Mg$_{2}$CdZn$_{4}$O$_{7}$ (space group No. 160), under uniaxial strain of -4.5% in the [0001] direction | r²SCAN | hole mass (harmonic mean over directions) 0.753 m_e | energy relative to the unstrained cell 14.21 meV/atom | uniaxial stress, positive in tension -7.729 GPa
Na2H4InO4F (space group P4/nmm) | SCAN (remark: doubtful) | hole mass (harmonic mean over directions) 4.934 m_e